Computed values

* the gas-phase dissociation SnFCl⁺ → SnCl⁺ + F: ωB97M-V//ωB97X-D3(BJ) (remark: not checked against measurements) 0 K dissociation energy 1.81 eV
* the gas-phase dissociation GeClBr3⁺ → GeClBr2⁺ + Br: ωB97M-V//ωB97X-D3(BJ) (remark: not checked against measurements) 0 K dissociation energy 0.86 eV
* gas-phase bond cleavage in ReO2Cl2⁻ yielding ReO2Cl + Cl⁻: ωB97M-V//ωB97X-D3(BJ) (remark: not checked against measurements) 0 K dissociation energy 2.59 eV
* the gas-phase dissociation Ge(OH)(hfac)⁻ → Ge(hfac)⁻ + OH, hfac: hexafluoroacetylacetonato: ωB97M-V//ωB97X-D3(BJ) (remark: not checked against measurements; a ground state's spin is unsure) 0 K dissociation energy 4.43 eV
* gas-phase dissociation GeCl2(NCMe)⁻ (in loosely held pieces) → GeCl(NCMe) + Cl⁻, NCMe: acetonitrile: ωB97M-V//ωB97X-D3(BJ) (remark: not checked against measurements) 0 K dissociation energy 1.96 eV
* the gas-phase dissociation POBr⁻ → PO⁻ + Br: ωB97M-V//ωB97X-D3(BJ) (remark: not checked against measurements) 0 K dissociation energy 3.48 eV
* ZrCl4(OH2)⁺ → H2O⁺ + ZrCl4 (gas phase): ωB97M-V//ωB97X-D3(BJ) (remark: not checked against measurements) 0 K dissociation energy 2.95 eV
* the gas-phase dissociation NiCl2(PH3)⁻ → NiCl(PH3)⁻ + Cl: ωB97M-V//ωB97X-D3(BJ) (remark: not checked against measurements; unsure, as CCSD(T) disagrees; the double hybrid and the other functionals disagree) 0 K dissociation energy 4.48 eV